Relaxed structures from a DFT study of the aqueous equilibrium [B(H3SiO4)(OH)2] + H4SiO4 ⇌ [B(H3SiO4)2(OH)] + H2O; ligand, in any protonation state: silicate

They can include metastable forms and fragments. Learned potentials proposed many of the starting structures.

A dissolved species (1 B, 7 H, 9 O and 2 Si atoms, singlet), relaxed in B3LYP-D4 in a continuum of water:
19
pbc="F F F"
B 1.129 -0.194 1.509
O 1.021 -1.234 0.624
Si 0.491 -1.671 -0.851
O 1.045 -0.678 -2.014
O -1.15 -1.625 -0.711
O 1.057 -3.135 -1.266
O 0.471 0.999 1.337
Si -0.679 1.676 0.403
O -2.048 0.796 0.366
O 0.007 1.773 -1.092
O -0.988 3.121 1.076
O 1.932 -0.386 2.595
H 0.801 0.265 -1.893
H -1.69 -1.896 -1.471
H 0.835 -3.908 -0.725
H -1.956 -0.105 -0.017
H -0.503 2.167 -1.817
H -1.731 3.657 0.76
H 1.958 0.379 3.189

A dissolved species (1 B, 9 H, 10 O and 2 Si atoms, singlet), relaxed in B3LYP-D4 in a continuum of water:
22
pbc="F F F"
B -1.102 0.272 0.607
O -0.059 1.177 0.191
Si 1.366 1.474 0.888
O 2.38 0.303 0.316
O 1.233 1.438 2.519
O 1.959 2.953 0.536
O -0.852 -1.115 0.312
Si -0.32 -1.772 -1.072
O -1.171 -0.946 -2.22
O 1.295 -1.656 -1.242
O -0.736 -3.346 -1.212
O -1.522 0.526 1.939
O -2.359 0.634 -0.395
H 1.763 -0.957 -0.725
H -2.517 1.591 -0.489
H -2.058 -0.196 2.297
H 2.349 3.108 -0.338
H -1.046 -1.107 -3.167
H 0.382 1.082 2.836
H -0.138 -4.021 -0.857
H 3.314 0.286 0.574
H -2.161 0.275 -1.296

A dissolved species (1 B, 7 H, 9 O and 2 Si atoms, singlet), relaxed in B3LYP-D4 in a continuum of water:
19
pbc="F F F"
B 0.772 1.623 0.608
O -1.68 -0.553 2.973
Si -0.988 -0.433 1.509
O 0.045 0.826 1.455
O -0.05 -1.729 1.119
O -2.239 -0.238 0.489
O 0.954 1.323 -0.718
Si 0.76 0.101 -1.773
O 1.417 -1.29 -1.239
O -0.871 -0.048 -1.955
O 1.526 0.574 -3.126
O 1.352 2.769 1.066
H -1.13 -0.683 3.76
H -0.45 -2.614 1.131
H -1.986 -0.146 -0.456
H 1.016 -1.653 -0.418
H -1.211 -0.74 -2.544
H 1.585 -0.022 -3.887
H 1.178 2.933 2.006

A dissolved species (1 B, 7 H, 9 O and 2 Si atoms, singlet), relaxed in B3LYP-D4 in a continuum of water:
19
pbc="F F F"
B 1.237 -0.01 1.501
O 1.174 -1.086 0.652
Si 0.604 -1.545 -0.801
O 0.97 -0.473 -1.972
O -1.026 -1.671 -0.599
O 1.33 -2.962 -1.122
O 0.433 1.092 1.363
Si -0.872 1.627 0.555
O -2.128 0.593 0.644
O -0.359 1.803 -1.001
O -1.281 3.028 1.268
O 2.121 -0.003 2.539
H 0.576 0.418 -1.85
H -1.572 -1.927 -1.359
H 1.179 -3.408 -1.969
H -1.973 -0.282 0.225
H -0.988 2.126 -1.666
H -2.1 3.48 1.017
H 2.674 -0.798 2.574

A dissolved species with 12 outer waters (1 B, 31 H, 21 O and 2 Si atoms, singlet), relaxed in B3LYP-D4 in a continuum of water:
55
pbc="F F F"
B 1.834 0.463 0.645
O -0.808 -0.716 3.423
Si -0.613 -0.606 1.81
O 0.843 0.031 1.483
O -0.653 -2.119 1.191
O -1.795 0.339 1.202
O 2.082 -0.124 -0.57
Si 1.443 -1.336 -1.468
O 1.276 -2.718 -0.617
O 0.001 -0.819 -2.032
O 2.54 -1.561 -2.65
O 2.628 1.512 1.008
H -0.542 0.074 3.982
H -1.519 -2.492 0.863
H -1.662 0.76 0.302
H 0.588 -2.667 0.092
H -0.763 -1.464 -2.129
H 2.309 -2.173 -3.403
H 2.31 1.953 1.836
O -4.267 -0.991 1.58
H -3.532 -0.375 1.371
H -4.086 -1.234 2.518
O 1.365 2.395 -3.232
H 2.169 1.849 -3.422
H 1.33 3.046 -3.948
O -2.996 -2.96 0.248
H -3.599 -2.315 0.712
H -3.305 -3.847 0.485
O 3.584 0.815 -3.627
H 3.276 -0.073 -3.333
H 3.816 0.705 -4.561
O -2.08 -2.403 -2.285
H -1.87 -3.248 -2.711
H -2.447 -2.642 -1.4
O 1.763 3.599 -0.778
H 1.593 3.178 -1.656
H 2.231 2.913 -0.262
O -0.069 1.401 4.826
H 0.502 1.154 5.57
H 0.505 1.945 4.228
O -0.18 3.841 1.133
H 0.439 3.802 0.359
H -0.435 4.772 1.209
O 1.84 -3.203 -4.63
H 1.525 -2.713 -5.406
H 2.573 -3.746 -4.962
O 1.438 2.852 3.054
H 0.813 3.298 2.419
H 1.952 3.568 3.46
O -1.299 1.412 -1.163
H -2.077 1.546 -1.724
H -0.803 0.667 -1.581
O -3.379 -1.553 4.168
H -2.445 -1.297 3.99
H -3.34 -2.497 4.386
